Calculated properties

Task: estimate the PBEsol result for a PtSiS(100) slab in No. 29 (thickness t = 11.5 Å).
Answer: valence band maximum below the vacuum level 5.11 eV

Task: estimate the r2SCAN+rVV10 result for a copper-on-manganese substitution (Cu_Mn) in CsLiMnTe2 in No. 119 (on 1 of 5 sublattice sites) (remark: not the ground state).
Answer: net magnetic moment of the simulation cell (spin only) 19 μ_B and maximum spin magnetic moment on a single atom 4.454 μ_B